SiHCl3* → SiHCl2* + Cl* on Ru/Si-terminated RuSi(110) (CsCl-type) with 14.4 Si per nm² already adsorbed, surface cell area 0.97 nm²
functional: rev-vdW-DF2
remark: the surface itself rearranges
Cl-Si distance in the transition state (breaking bond): 2.15 Å
magnitude of the transition state's imaginary frequency (rigid slab): 79 cm-1
net Bader charge on the adsorbate in the transition state: -0.37 e
zero-point correction to the forward barrier: -0.02 eV